First-principles data

Li2BaBi2 in P4/nmm / r²SCAN / average volume per atom: 28.4 Å^3/atom